{"compound": "(001)-oriented MoMg₃N₃ surface", "space_group": "Cmcm, No. 63", "system": "slab thickness = 4.4 Å", "method": "r²SCAN", "ionization potential [eV]": 3.0}